formula & case & method & remark & shortest bond from adsorbate F to surface Zr [Å] & shortest bond from adsorbate C to surface Zr [Å] & shortest bond from adsorbate C to surface O [Å] & largest change in C-C bond length on adsorption [Å] & largest change in C-F bond length on adsorption [Å] \\
\hline
hexafluorobutadiene adsorbed on bare monoclinic ZrO2(-111) & not dissociated, surface concentration 0.75E14 cm-2 & r²SCAN+rVV10 & at best metastable, as a reacted form is lower in r2SCAN+rVV10 & 2.51 & 2.46 & 1.33 & 0.188 & 0.139 \\